compound & symmetry & system & observed & theory & remark & result \\
\hline
InGa2Al3N6 & P3m1 & - & - & DFT-PBEsol & - & low-frequency dielectric constant 10.1 \\
orthorhombic Cd$_2$Al$_2$O$_5$ & Ima2 & - & - & AM05 & doubtful & hole effective mass (harmonic mean over directions) 2.162 m_e \\
CsNaMg2P2 & P4mm & - & - & DFT-PBEsol & without LO-TO splitting & highest optical phonon frequency at Γ 346 cm⁻¹ \\
tetragonal Cu$_2$HgSiSe$_4$ & I-42m & - & - & DFT (LDA) & - & bulk modulus K 77 GPa \\
trigonal In$_2$AlP$_2$Sb & P3m1 & on the lattice of In2GaP2Sb & - & DFT-PBEsol & without LO-TO splitting & highest optical phonon frequency at Γ 340 cm⁻¹ \\
monoclinic SnPtO$_4$ & P2/m & - & - & DFT-PBEsol & - & lowest q = 0 optical phonon frequency ν$_{opt}$ (minus sign if imaginary) 122.2 cm⁻¹ \\
tetragonal CaGeN & P4/nmm & +1% uniaxial strain along [001] & - & DFT-HSE06 & - & lowest q = 0 optical phonon frequency ν$_{opt}$ (minus sign if imaginary) 130.0 cm⁻¹ \\
monoclinic KNa$_2$POS$_3$ & Cm & +4.5% biaxial strain in the (001) plane, other dimensions held & - & DFT-r2SCAN & - & mean NN distance 2.136 angstrom; shortest O–neighbor distance in the first coordination shell 1.533 angstrom; maximum first-shell bond length around oxygen 1.533 angstrom \\
orthorhombic strontium aluminate & Ama2 & - & SrAl2O4 (P21): formation enthalpy = -554.98 kcal/mol (298 K) & DFT-HSE06 & doubtful: it includes the strain energy of another functional's geometry & heat of formation -3.20 eV/atom \\
trigonal In$_5$AlAs$_3$Bi$_3$ & P3m1 & - & - & N12 & - & mean atomic volume 32.2 Å³ per atom \\
half-Heusler MgPtSb & - & +0.5% biaxial strain in the (110) plane & - & DFT-HSE06 & - & theoretical band gap 0.00 eV \\
tetragonal TiTaWRu & P4mm & - & - & MACE-MPA-0 (machine-learned potential) & - & bulk modulus K 233 GPa \\
BaPbSO6 & P312 & - & - & PET-MAD-S 1.6 (machine-learned potential) & - & bulk modulus K 100 GPa \\
triclinic RbHgBiBr$_3$Cl$_3$ & P1 & - & - & MS-PBEl & - & effective mass of electrons 1.58 m_e \\
rock-salt YN & Fm-3m & -3% uniaxial strain along [001] & unstrained YN (Fm-3m): band gap = 1.5 eV & GW (G0W0 from HSE06) & - & theoretical band gap 0.91 eV \\
monoclinic Si$_3$C$_2$ & Cm & -1.6% biaxial strain in the (001) plane & - & DFT-HSE06 & - & theoretical band gap 0.00 eV \\